Computed values

| crystal | functional | remark | Schottky barrier Φ<sub>n</sub> [eV] | Schottky barrier Φ<sub>p</sub> [eV] |
|---|---|---|---|---|
| Ag<sub>2</sub>SiO<sub>3</sub>(001) [P2<sub>1</sub>2<sub>1</sub>2<sub>1</sub>] with an Ir(111) [Fm-3m] overlayer | r2SCAN+rVV10 with HSE06 band edges | this method failed a lab check: a barrier's change between two metals on one substrate | 1.02 | 0.996 |
| Ca<sub>3</sub>GeO(121) [Imma] with a ZrN(100) [Fm-3m] overlayer | r2SCAN+rVV10 with HSE06 band edges | this method failed a lab check: a barrier's change between two metals on one substrate | 0.780 | -0.170 |
| WSe<sub>2</sub>(0001) [P6<sub>3</sub>/mmc] with a V<sub>2</sub>AlC(0001) [P6<sub>3</sub>/mmc] overlayer | r2SCAN+rVV10 with HSE06 band edges | this method failed a lab check: a barrier's change between two metals on one substrate | 0.503 | 0.913 |
| PtSe<sub>2</sub> monolayer on a Cu(111) electrode | r2SCAN+rVV10 with HSE06 band edges | this method failed a lab check: a barrier's change between two contacts, against spectra | 0.908 | 0.833 |